Task: estimate the r2SCAN meta-GGA result for GaOPtSc4 (Cmcm, no. 63).
Answer: field gradient Vzz (Ga) 0.73 ×10²¹ V/m², field gradient's asymmetry (Ga) 0.63, quadrupole coupling size (Ga) 3.02 MHz, highest NQR line (Ga) 1.61 MHz, field gradient Vzz (O) 2.51 ×10²¹ V/m² and field gradient's asymmetry (O) 0.07

Task: estimate the r²SCAN+rVV10 result for Sr2Au2Sb (C2/m).
Answer: states at Fermi level with spin-orbit coupling 0.35 per eV per atom

Task: estimate the r2SCAN meta-GGA result for CuMg3Rh2 (Cmmm, no. 65).
Answer: electrons per atom (filled shells, Rh 4d) 8.9, band centre from the Fermi level (filled shells, Rh 4d) -2.04 eV, electrons per atom (filled shells, Cu 3d) 9.8 and band centre from the Fermi level (filled shells, Cu 3d) -3.08 eV

Q: What does r²SCAN+U+rVV10 give for F8FeSb2 (P-1, no. 2)?
A: The net moment is 0.00 μB per atom.

Q: What does r2SCAN meta-GGA give for Ag5BrCl5 (C2/m, no. 12)?
A: The interband ε2 (3 eV) is 0.03 and the interband ε2 (5 eV) is 3.0.

Task: estimate the r2SCAN meta-GGA result for Pd12Ag3Sb (P4/mmm).
Answer: energy of formation -0.12 eV per atom

Q: What does r2SCAN meta-GGA give for B3TaZr (Cmcm, no. 63)?
A: The bulk modulus is 268 GPa.

Q: What does HSE06 hybrid DFT give for KBCl4 (P21/m)?
A: The computed least direct gap is 7.59 eV and the computed band gap with spin-orbit coupling is 7.33 eV.